Task: estimate the PBEsol result for trigonal ordered HgS$_{0.5}$Te$_{0.5}$ (P3m1, No. 156).
Answer: K$_{0}$ 48 GPa

Task: estimate the SevenNet-0 (machine-learned potential) result for tetragonal SrPbTi$_{2}$O$_{6}$ (P4/mmm, No. 123) (same cell size and shape as SrCaTi$_{2}$O$_{6}$).
Answer: elastic stiffness c44 93.80 GPa, Poisson's ratio from the Hill-averaged bulk and shear moduli 0.283, longitudinal acoustic velocity (polycrystalline average) 6.945 km/s, transverse sound velocity v$_{t}$ of the polycrystalline aggregate 3.817 km/s and elastic-constant Debye temperature T$_{D}$ 553.1 K

Q: What does PBE+D3(BJ) give for trigonal Al$_{4}$TeSe$_{2}$S (P3m1, No. 156)?
A: The hole conductivity effective mass (directional harmonic mean) is 0.318 m0.

Task: estimate the r2SCAN+rVV10 result for pyrochlore Y$_{2}$Mn$_{2}$O$_{7}$.
Answer: hole conductivity effective mass (directional harmonic mean) 1.807 m0 and maximum site-projected spin moment 2.564 Bohr magnetons

Task: estimate the HSE06@PBE result for trigonal Ga$_{2}$CS (P3m1, No. 156) (under biaxial strain of +3.6% in the (10-10) plane).
Answer: computed band gap 1.69 eV

Task: estimate the LDA result for rhombohedral Cs$_{2}$HF (R-3m, No. 166) (uniaxial [0001] strain of +2.4%, laterally clamped).
Answer: strain energy 1.634 meV/atom and applied uniaxial stress (σ > 0 for tension) 0.799 GPa

Experiment gives MgO (Fm-3m) a band gap of 7.8 eV (magnesia).
Q: What does PBE give for cubic MgO (Fm-3m, No. 225)?
A: The computed band gap is 4.46 eV.

Q: What does PBE give for monoclinic ZnIn$_{6}$SiN$_{8}$ (Pm, No. 6) (remark: doubtful: it includes the strain energy of another functional's geometry)?
A: The formation energy from the elements is 0.02 eV per atom.

Q: What does r²SCAN give for orthorhombic Be$_{2}$ZnF$_{6}$ (C222, No. 21)?
A: The average electron effective mass is 0.77 m0.

Task: estimate the r²SCAN result for Zn2SnSiO6 (R3) (-2.4% biaxial strain in the (0001) plane).
Answer: cell length a 4.940 Å, length of lattice vector c 13.95 Å, crystallographic density D$_{x}$ 6.315 g/cc, average nearest-neighbor distance ⟨d$_{NN}$⟩ 1.852 Å, shortest center-to-vertex distance in the Sn coordination polyhedron 1.994 Å and maximum first-shell Sn–neighbour separation r$_{max}$ 2.073 Å

Task: estimate the MACE-MPA-0+D3(BJ) (machine-learned potential) result for chalcostibite CuSbS$_{2}$ (under biaxial strain of +0.8% in the (001) plane).
Answer: strain energy 0.634 meV/atom and ⟨σ$_{∥}$⟩ (tension positive) 0.624 GPa

Q: What does PBEsol give for tetragonal InPb$_{2}$NbO$_{6}$ (P4/mmm, No. 123)?
A: The formation energy from the elements is -1.79 eV per atom.

Q: What does PBE give for LiCuMn2O4 (P-1) (-3.6% biaxial strain in the (001) plane)?
A: The maximum site-projected spin moment is 3.616 Bohr magnetons.

Measurements on Rb2MoO4 (C2/m) find a density of 3.877 g/cm³ (I, monoclinic, X-ray powder diffraction).
Task: estimate the PBE result for Rb2MoO4 (C2/m).
Answer: cell length a 13.00 Å, unit cell dimension b 6.394 Å, length of lattice vector c 7.997 Å, crystallographic density D$_{x}$ 3.676 g/cc, average nearest-neighbor distance ⟨d$_{NN}$⟩ 2.097 Å and angle β between the conventional lattice vectors a and c 115.9 °

Q: What does LDA give for tetragonal MgCd$_{4}$Se$_{2}$Te$_{3}$ (I-4m2, No. 119) (uniaxial [110] strain of +1.5%, laterally clamped)?
A: The hole conductivity effective mass (directional harmonic mean) is 0.175 m0, the strain energy is 1.327 meV/atom and the applied uniaxial stress (σ > 0 for tension) is 0.919 GPa.

Task: estimate the PBE result for Ga2NAs (P3m1) (+1% biaxial strain in the (10-10) plane).
Answer: length of lattice vector c 6.159 Å, crystallographic density D$_{x}$ 5.384 g/cc, average nearest-neighbor distance ⟨d$_{NN}$⟩ 2.120 Å, shortest center-to-vertex distance in the Ga coordination polyhedron 1.980 Å, maximum first-shell Ga–neighbour separation r$_{max}$ 2.176 Å and out-of-plane strain normal to (10-10) -0.753 %